{"formula": "monoclinic ScMn₂Pd₈", "sg": "No. 12", "xc": "r²SCAN", "maximum spin moment within an atomic sphere [μB]": 4.14}
{"formula": "UFeGa", "sg": "P-62m", "xc": "r²SCAN", "avg. Bader vol. (U) [Å^3]": 20.9, "avg. Bader vol. (Fe) [Å^3]": 14.8, "avg. Bader vol. (Ga) [Å^3]": 16.0}